Calculated properties

1. HfO2 (Pca21), interstitial H next to interstitial O, charge 0, spin 1/2, about C1 symmetry, nucleus: Hf with 7 O at 2.09 to 2.21 Å, 3.6 Å from the atom with the most spin: PBEsol on HSE06 geometries (remark: this charge is never the stable one; the electron may be partly the host's own) net spin within the atom's Voronoi cell 0.004 electrons
2. low quartz (silica), N–N complex (N_O–N_O), charge +1, spin 1/2, about C1 symmetry, nucleus: Si with 3 O at 1.58 to 1.61 Å and 1 N at 1.81 Å, 1.81 Å from the atom with the most spin: DD-PBE0 on HSE06 geometries net spin within the atom's Voronoi cell 0.003 electrons
3. beta-silicon nitride, As atom occupying a N lattice site, charge -1, spin 1/2, on the N site with 3 Si at a mean 1.74 Å, about C1 symmetry, nucleus: Si with 4 N at 1.73 to 1.76 Å, 3.17 Å from the atom with the most spin: PBEsol on HSE06 geometries (remark: this charge is never the stable one) net spin within the atom's Voronoi cell 0.024 electrons
4. diamond cubic Si (Fd-3m), C on Si's site next to a vacancy of Si, charge +1, spin 1/2, about C3v symmetry, nucleus: Si with 1 C at 1.91 Å and 3 Si at 2.38 to 2.41 Å, 1.91 Å from the atom with the most spin, mean of 3 alike: r2SCAN on HSE06 geometries (remark: sensitive to the k-mesh) net spin within the atom's Voronoi cell -0.001 electrons
5. monoclinic HfZrO4 (HZO) (#7), Ga atom occupying a Hf lattice site, polar orthorhombic phase, Hf and Zr in alternate (001) planes, charge 0, spin 1/2, about C1 symmetry, nucleus: Hf with 7 O at 2.03 to 2.28 Å, 4.7 Å from the atom with the most spin: DD-PBE0 on HSE06 geometries (remark: a lower, rearranged state exists) net spin within the atom's Voronoi cell 0.001 electrons
6. zinc-blende SiGe (F-43m), N on Si's site, an ordered alloy, charge 0, spin 1/2, about Td symmetry, nucleus: Si with 4 Ge at 2.40 to 2.42 Å, 6.2 Å from the atom with the most spin, mean of 12 alike: DD-PBE0 on HSE06 geometries net spin within the atom's Voronoi cell 0.008 electrons
7. 4H-silicon carbide, Zn atom occupying a Si lattice site, 4H polytype, charge +1, spin 3/2, on the hexagonal site of Si, about C3v symmetry, nucleus: C with 4 Si at 1.88 to 1.89 Å, 2.95 Å from the atom with the most spin, mean of 6 alike: r2SCAN on HSE06 geometries net spin within the atom's Voronoi cell 0.064 electrons
8. α-alumina (#167), Si–vacancy complex (Si_Al–V_Al), charge +1, spin 3/2, about C3 symmetry, nucleus: Si with 6 O at 1.77 to 1.87 Å, part of the defect, 3.8 Å from the atom with the most spin: r2SCAN on HSE06 geometries (remark: the ground state is unsure) net spin within the atom's Voronoi cell -0.001 electrons